DFT results

| compound | symmetry | system | theory | remark | result |
|---|---|---|---|---|---|
| CaSrTi2O6 | Pmm2 | +1.5% uniaxial strain along [100] | PBE | - | energy relative to the unstrained cell 1.666 meV/atom; uniaxial stress, positive in tension 2.967 GPa |
| Ag3CuNi2Sn2 | P-4m2 | +1.6% uniaxial strain along [100] | SevenNet-l3i5 (machine-learned potential) | - | energy relative to the unstrained cell 0.694 meV/atom; uniaxial stress, positive in tension 0.855 GPa |
| Si5C7 | Cm | -1% biaxial strain in the (010) plane | SevenNet-l3i5 (machine-learned potential) | - | energy relative to the unstrained cell 1.544 meV/atom; mean in-plane stress, positive in tension -2.334 GPa |
| W2Mo2Se5Te3 | P3m1 | +3.6% shear strain between [11-20] and [1-100] | PBE+D3(BJ) | - | energy relative to the unstrained cell 6.006 meV/atom; shear stress 2.495 GPa |
| In2GaAlO6 | R3 | +1.6% biaxial strain in the (0001) plane | PBE | - | energy relative to the unstrained cell 6.314 meV/atom; mean in-plane stress, positive in tension 5.784 GPa |
| LiAg2H6 | P321 | -3% biaxial strain in the (10-10) plane | SevenNet-0 (machine-learned potential) | - | energy relative to the unstrained cell 3.450 meV/atom; mean in-plane stress, positive in tension -1.695 GPa |
| SiGe | Pmma | -3% biaxial strain in the (100) plane, other dimensions held | Tersoff (force field) | - | energy relative to the unstrained cell 27.14 meV/atom; mean in-plane stress, positive in tension -7.265 GPa |
| CdZn4Se5 | R3m | -0.5% biaxial strain in the (0001) plane | Stillinger-Weber (force field) | - | energy relative to the unstrained cell 0.463 meV/atom; mean in-plane stress, positive in tension -0.623 GPa |
| TaNbP2 | Imm2 | +4.5% shear strain between [010] and [100] | WC | - | energy relative to the unstrained cell 19.97 meV/atom; shear stress 9.061 GPa |
| MgZnO2 | P-6m2 | -1.5% biaxial strain in the (10-10) plane | WC | - | energy relative to the unstrained cell 2.558 meV/atom; mean in-plane stress, positive in tension -2.729 GPa |
| Ag2NiSn | P4/nmm | -1.5% biaxial strain in the (001) plane | PET-OMAD-S (machine-learned potential) | - | energy relative to the unstrained cell 1.232 meV/atom; mean in-plane stress, positive in tension -0.845 GPa |
| Ba2SnTiO6 | P4/mmm | +4.5% biaxial strain in the (001) plane | PBE | - | energy relative to the unstrained cell 43.68 meV/atom; mean in-plane stress, positive in tension 10.46 GPa |
| cubic perovskite SrTiO3 | - | -1% uniaxial strain along [110] | rSCAN | - | energy relative to the unstrained cell 1.246 meV/atom; uniaxial stress, positive in tension -3.063 GPa |
| W2Se3Te | - | nanosheet, +1.5% uniaxial strain in its plane, at right angles to a shortest lattice vector | MACE-MPA-0 (machine-learned potential) | - | energy relative to the unstrained cell 2.244 meV/atom; uniaxial stress, positive in tension 1.446 N/m |
| CoNiSi4 | C2/m | -4.5% biaxial strain in the (010) plane | PBE | doubtful | energy relative to the unstrained cell 59.96 meV/atom |
| PAsO4 | Pnma | -3% biaxial strain in the (100) plane, other dimensions held | rev-vdW-DF2 | - | energy relative to the unstrained cell 13.92 meV/atom; mean in-plane stress, positive in tension -5.877 GPa |
| PbSnSeTe | P4/mmm | +2% uniaxial strain along [110], other dimensions held | LDA | - | energy relative to the unstrained cell 4.650 meV/atom; uniaxial stress, positive in tension 2.569 GPa |
| beta-Si3N4 | P63/m | +3.6% uniaxial strain along [11-20], other dimensions held | PBEsol | - | energy relative to the unstrained cell 16.77 meV/atom; uniaxial stress, positive in tension 14.21 GPa |
| HfZrO4 | Pc | -1.6% biaxial strain in the (001) plane | PET-OMAD-S (machine-learned potential) | - | energy relative to the unstrained cell 6.673 meV/atom; mean in-plane stress, positive in tension -5.995 GPa |
| Sr2IrVO6 | I4/m | +3% biaxial strain in the (110) plane, other dimensions held | PET-OMAD-S+D3(BJ) (machine-learned potential) | - | energy relative to the unstrained cell 27.62 meV/atom; mean in-plane stress, positive in tension 12.02 GPa |
| MgZnSn2O6 | R3 | -1.2% biaxial strain in the (0001) plane | PBE+D3(BJ) | - | energy relative to the unstrained cell 3.752 meV/atom; mean in-plane stress, positive in tension -4.251 GPa |
| Y3Ni6Si2 | Im-3m | -1.2% uniaxial strain along [111] | SevenNet-0 (machine-learned potential) | - | energy relative to the unstrained cell 1.070 meV/atom; uniaxial stress, positive in tension -1.854 GPa |
| Ta5NbN6 | Cm | +3% uniaxial strain along [100], other dimensions held | PET-MAD-S 1.6 (machine-learned potential) | - | energy relative to the unstrained cell 15.21 meV/atom; uniaxial stress, positive in tension 14.01 GPa |
| HfTi3O8 | Pmmm | -0.8% uniaxial strain along [010] | PET-OMAD-S+D3(BJ) (machine-learned potential) | - | energy relative to the unstrained cell 0.896 meV/atom; uniaxial stress, positive in tension -3.324 GPa |
| monoclinic Na2CO3 | - | -1.5% biaxial strain in the (001) plane | PET-OMat-S+D3(BJ) (machine-learned potential) | - | energy relative to the unstrained cell 2.023 meV/atom; mean in-plane stress, positive in tension -1.903 GPa |
| Pb2CdAs2 | Cmc21 | +3% shear strain between [100] and [001] | PBE | - | energy relative to the unstrained cell 0.908 meV/atom; shear stress 0.353 GPa |
| ZnO | - | -2.4% biaxial strain in the (0001) plane | PBEsol | doubtful | energy relative to the unstrained cell 9.312 meV/atom |
| NaLiS2 | P63/mmc | +3% biaxial strain in the (0001) plane, other dimensions held | PET-OMAD-S (machine-learned potential) | - | energy relative to the unstrained cell 7.826 meV/atom; mean in-plane stress, positive in tension 2.069 GPa |
| SnSi3C4 | P-43m | +1% biaxial strain in the (111) plane, other dimensions held | MACE-MPA-0 (machine-learned potential) | - | energy relative to the unstrained cell 3.254 meV/atom; mean in-plane stress, positive in tension 4.345 GPa |
| Sb4S3SeTe2 | - | sheet, +2.4% uniaxial strain in its plane, at right angles to a shortest lattice vector, other dimensions held | PET-MAD-S 1.6+D3(BJ) (machine-learned potential) | - | energy relative to the unstrained cell 2.843 meV/atom; uniaxial stress, positive in tension 0.581 N/m |
| ε-CoSi | - | +4.5% shear strain between [001] and [110] | MACE-MPA-0+D3(BJ) (machine-learned potential) | - | energy relative to the unstrained cell 9.744 meV/atom; shear stress 6.580 GPa |
| In2PAs | P-4m2 | +3% uniaxial strain along [001] | GFN1-xTB (tight binding) | - | energy relative to the unstrained cell 2.974 meV/atom; uniaxial stress, positive in tension 1.212 GPa |